Calculated properties

Q: What does r2SCAN give for an In atom (bonded to 6 O; 3.85 Å from the defect) at an O vacancy holding two H (charge 0; as two H on metals; the missing O was bonded to 1 In, 1 Ga and 2 Zn; nearest metals Ga at 1.9 Å, Zn at 2.1 Å, Zn at 2.1 Å, In at 2.4 Å and Zn at 3.3 Å) in a-InGaZnO (In:Ga:Zn = 2:1:3) (remark: not checked against measurements; a learned potential made the glass; with the core hole its sign may differ)?
A: The initial-state In 1s core-level shift (CLS) from the mean In binding energy in the defect-free film is 0.33 eV and the initial-state In 1s core-level binding energy shift relative to the same atom in the defect-free structure is -0.10 eV.

Task: estimate the r2SCAN result for a freestanding 1.76-nm-thick (11-20)-oriented thin film of tantalum nitride TaN (P-6m2) (12 atomic layers) (remark: magnetic here, unlike the bulk, perhaps spuriously).
Answer: optimized spacing between layers 1 and 2, counted from the top surface 1.339 Å, optimized spacing between layers 2 and 3, counted from the top surface 1.495 Å and optimized spacing between layers 3 and 4, counted from the top surface 1.466 Å

Q: What does optB88-vdW//rev-vdW-DF2 give for the reaction Me-amd* → CH3CNCH3* + CH3N* on Al-terminated RuAl(100) (Me-amd: N,N'-dimethylacetamidinate) (remark: not checked against measurements)?
A: The reaction energy for separately adsorbed reactants and products is 0.70 eV.

Q: What does rev-vdW-DF2 give for the SiH3SiH2 adsorbate on Ru(0001) precovered with acetylacetonate (acac) at an areal density of 2.5 nm⁻² (1.59 nm² cell, acac: acetylacetonate) (remark: this method missed its lab check on clean surfaces; an adsorbate has partly split; an adsorbed state may be short-lived; the clean surface's cell may differ in width)?
A: The change in adsorbate binding energy from the clean surface (positive = weakened, negative = strengthened) is 1.06 eV.

Q: What does rev-vdW-DF2 give for the reaction Al(CH3)(Cp)* → Al(CH3)* + (Cp)* on Al/Co-terminated CoAl(110) (remark: this method puts whole depositions too far uphill)?
A: The reaction energy for separately adsorbed reactants and products is 0.12 eV.

Task: estimate the DD-RSH-CAM result for an interstitial N atom in hexagonal La2O3 (P-3m1) (remark: a lower state may be missing; the guest may have taken a host atom's site; a further charge may be stable; this method missed its lab check).
Answer: lowest stable charge state -3 e

Q: What does ωB97M-V/SMD//B3LYP-D4 give for the first intermediate (IM1) of the aqueous InCl2(H2O)-PH2 + H3PO4 reaction (In–P cleavage, InP cluster model) (3 further explicit waters, etchant at 1 mol/L, a path on which the metal first binds the new group; at this point: with the bond whole and a new group other than water on the metal)?
A: The Wiberg bond index (WBI) for the In-P bond to the departing group is 0.92, the charge of the central In in Knizia's intrinsic atomic orbital scheme is 1.06 e and the intrinsic atomic orbital (IAO) charge of the departing phosphorus is -0.23 e.

Q: What does r2SCAN give for F replacing O in the Ti3AlC(001) / a-HfO2 / Ti3AlC(001) stack (1.8 Å from the electrode's outer plane at interface 1, at a site bonded to 1 Al + 2 Hf, 7.2×10¹³ per cm²) (remark: one site in one model; includes a wider rearrangement of the stack; not checked against measurements)?
A: The formation energy at the Fermi energy of the electrode, using F2 and O2 molecules as chemical potential references is 0.73 eV.